First-principles data

crystal & symmetry & system & functional & result \\
\hline
ZrVFe4 & #216 & - & r2SCAN & theoretical density 7.30 g cm⁻³; decomposition energy (negative if stable) 86 meV/atom; energy of cohesion 4.91 eV/atom; DOS at EF 1.04 per eV per atom \\
WFe2CoP2 & Pmn21 & - & r2SCAN & highest magnetic moment on any atom 2.85 Bohr magnetons; net magnetization 0.80 T; abs(P(EF)) 5 %; energy of the lowest non-ferromagnetic order relative to the ferromagnetic state 37 meV per magnetic atom \\
CsRbPbSn & #15 & - & r2SCAN+rVV10 & magnetization M 0.00 μ_B/atom \\
BaLaTiS4 & #129 & transition: Néel & HSE06 fit to orders & HSE06 Weiss constant from a fit to ordered spin states -161 K \\
FeF4 & I41/amd & - & r2SCAN & mean atomic volume 13.8 Å3/atom \\
Ba3HfO5 & #38 & - & r2SCAN & ΔEf -3.26 eV/atom \\
(10-12)-oriented Nb3V2N6 surface & #193 & - & r2SCAN & surface energy σ 1.96 J/m^2 \\
BaMnTaO5 & #123 & - & r2SCAN+U & mean atomic volume 16.3 Å3/atom \\
SrMn3HfN5 & #160 & - & r2SCAN & ΔEf -0.86 eV/atom \\
Fe3InN & #221 & - & r2SCAN & K0 153 GPa \\
K4MnGa3O8(OH)4 & #81 & - & r2SCAN & mean atomic volume 14.0 Å3/atom \\
La2FeMoO6 & P21/c & (112) surface & r2SCAN & surface energy σ 1.24 J/m^2 \\